* a Si vacancy near the interface of SiO2 on Si0.75Ge0.25(001) strained to Si, 2.0 Å into the Si0.75Ge0.25 from interface 2, at a site bonded to 4 Si: r²SCAN (remark: one site in one model; one charge is only metastable; the defect moves or rebonds away from this site; includes a wider rearrangement of the stack; not converged with the cell's size; the same calculation in HSE06 missed its lab check) energy of the +2/0 transition level relative to the valence-band edge of Si₀.₇₅Ge₀.₂₅ -0.83 eV, energy of the 0/-1 transition level relative to the valence-band edge of Si₀.₇₅Ge₀.₂₅ 0.92 eV, energy of the 0/-2 transition level relative to the valence-band edge of Si₀.₇₅Ge₀.₂₅ 0.92 eV, energy of the -1/-2 transition level relative to the valence-band edge of Si₀.₇₅Ge₀.₂₅ 0.91 eV